## Bi2O2Te (space group I4/mmm, #139)
HSEsol results
calculated lowest direct band-gap energy E_dir: 1.768 eV

## ScKTe4 (space group P4/nbm, #125)
PBEsol results
crystal density: 5.286 g/cm3
mean distance to the closest neighbouring atom: 2.993 angstrom
lattice parameter a: 6.577 angstrom
c lattice constant: 8.633 angstrom
average Sc-site bond length (8 nearest neighbors): 3.030 angstrom

## WSnS2Se2 (space group P-3m1, #164)
SCAN results
remark: doubtful: it includes the strain energy of another functional's geometry
ΔHf: -0.29 eV/atom

## RuTi6TeSe (space group P-62c, #190)
r²SCAN+SOC results
calculated band gap Eg: 0.00 eV